Calculated properties

bare W(110), Si atom (bonded to H, and to 3 W of the surface) of intact adsorbed Si2H6, coverage 0.88 per nm²
functional: r2SCAN ΔSCF on r2SCAN+rVV10 geometries
remark: not checked against measurements; partly dissociated, with a bond stretched by over 18%; at best metastable, as a reacted form is lower
Si 2p3/2 CLS (reference: Si bonded to 3 H and Si in Si2H6 gas, adsorbate-free surface WF added): -1.70 eV
initial-state term of ΔE_B(Si 2p3/2) relative to Si bonded to 3 H and Si in gaseous Si2H6 (adsorbate-free work function φ added to the surface E_B): 1.47 eV
screening contribution to the Si 2p3/2 binding energy shift with respect to Si bound to 3 H and Si in gaseous Si2H6 (adsorbate-free surface work function added): -3.17 eV

a-HfO2 with OH coverage of 6.7 nm⁻², Si atom (bonded to 4 Br, and to 2 O of the surface) of intact adsorbed SiBr4, coverage = 0.84/nm2
functional: PBEsol ΔSCF on r2SCAN+rVV10 geometries
remark: not checked against measurements; one small patch, and a learned potential made the glass; at best metastable, as a reacted form is lower
Si 2p3/2 core-level shift with respect to Si bound to 4 Br atoms in gaseous SiBr4: -2.26 eV

bare TiN (100) substrate, Si atom (in H6NSi2; bonded to 3 H and N; one of 2 alike) of the adsorbed product of the step SiH3(NSi2H6) → SiH3* + NSi2H6*, coverage = 0.86/nm2
functional: r2SCAN ΔSCF on r2SCAN+rVV10 geometries
remark: not checked against measurements; the program warned about the relaxation's electronic state; the product may have lower forms
vacuum-referenced Si 2p3/2 BE shift (adsorbate-free substrate's work function added) from the gas-phase SiH3(NSi2H6) value for Si with bonds to 3 H and N: -2.70 eV
initial-state part of the Si 2p3/2 shift (relative to Si bonded to 3 H and N in gaseous SiH3(NSi2H6), after adding the adsorbate-free surface's work function): -0.54 eV
final-state (screening) part of the Si 2p3/2 shift (relative to Si bonded to 3 H and N in gaseous SiH3(NSi2H6), after adding the adsorbate-free surface's work function): -2.16 eV

bare TiSi2 (001) substrate (C54 phase), Si atom (bonded to O and 3 C) of intact adsorbed SiMe3(OMe), coverage = 0.64/nm2
functional: r2SCAN ΔSCF on r2SCAN+rVV10 geometries
remark: not checked against measurements; the thin slab distorts; the surface is metastable, as it has a lower form; at best metastable, as a reacted form is lower; a bond of the surface opens; the hole is probably overscreened in this small cell
core-level Si 2p3/2 binding-energy shift (relative to Si bonded to O and 3 C in gaseous SiMe3(OMe), after adding the adsorbate-free surface's work function): -0.24 eV
final-state (screening) part of the Si 2p3/2 shift (relative to Si bonded to O and 3 C in gaseous SiMe3(OMe), after adding the adsorbate-free surface's work function): -1.60 eV

hydroxyl-covered anatase TiO2(001) with a terminal OH density of 4.7 × 10¹⁴ cm⁻², Si atom (bonded to 3 O and C, and to O of the surface) of intact adsorbed Si(nPr)(OMe)3, coverage = 0.78/nm2
functional: PBEsol ΔSCF on r2SCAN+rVV10 geometries
remark: not checked against measurements; the real surface's full reconstruction is left out
core-level Si 2p3/2 binding-energy shift (relative to Si bonded to 3 O and C in gaseous Si(nPr)(OMe)3): 0.16 eV

Ir(111), with a quarter layer of O in fcc hollows (2×2), Si atom (in C4H11NSi; bonded to H and N, and to O and Ir of the surface) of reacted SiH3(NEt2) (split into C4H11NSi (on Ir and O), OH (with O from the slab, with no bond to the surface) and H (on Ir)), coverage 0.98 per nm²
functional: RPBE ΔSCF on r2SCAN+rVV10 geometries
remark: not checked against measurements; other products may be lower
core-level Si 2p3/2 binding-energy shift (relative to Si bonded to 3 H and N in gaseous SiH3(NEt2), after adding the adsorbate-free surface's work function): -0.82 eV

pristine copper (100) substrate, Si atom (in Cl3Si; bonded to 3 Cl, and to Cu of the surface) of reacted SiCl4 (split into Cl3Si (on Cu) and Cl (on Cu)), coverage = 0.99/nm2
functional: r2SCAN ΔSCF on r2SCAN+rVV10 geometries
remark: not checked against measurements; other products may be lower
Si 2p3/2 BE shift from Si with 4 bonded Cl neighbors in SiCl4 vapor (WF of the adsorbate-free surface added): -4.03 eV
initial-state Si 2p3/2 binding energy shift (vs. Si bound to 4 Cl in gaseous SiCl4, work function of the adsorbate-free surface added): -1.20 eV
final-state (FS) term of the Si 2p3/2 CLS (ref. Si bound to 4 Cl in SiCl4 gas, adsorbate-free surface WF added): -2.83 eV

(3OH + H2O)/AlN(0001) with one adsorbate on each top-layer Al, Si atom (bonded to 4 Cl, and to O of the surface) of intact adsorbed SiCl4, coverage = 1.00/nm2
functional: r2SCAN ΔSCF on r2SCAN+rVV10 geometries
remark: not checked against measurements; the slab has an unscreened polarization field; the surface is metastable, as it has a lower form; partly dissociated, with a bond stretched by over 18%; a bond of the surface opens
Si 2p3/2 core-level shift with respect to Si bound to 4 Cl atoms in gaseous SiCl4: -2.20 eV
Si 2p3/2 BE shift, initial-state part (reference: Si bonded to 4 Cl in gas-phase SiCl4): -1.06 eV
Si 2p3/2 final-state shift (screening part only) vs. Si bonded to 4 Cl in SiCl4(g): -1.14 eV